We ran DFT-HSE06 on CaZrO₃ [R3̄] and found that its lowest optical phonon at the zone centre (negative if imaginary) is 161.9 cm⁻¹.

We ran DD-RSH-CAM on HRhS2 [Pmn21] (+2% biaxial strain in the (010) plane, other dimensions held) and found that its calculated smallest direct gap is 1.764 eV.